| compound | functional | d_min(Si_ads-Si_surf) [Å] | F–Si bond length in the adsorbate [Å] | Si–Cl bond length in the adsorbate [Å] |
|---|---|---|---|---|
| SiCl2F on Si-terminated tetragonal MoSi2(112) | rev-vdW-DF2 | 2.34 | 1.60 | 2.07 |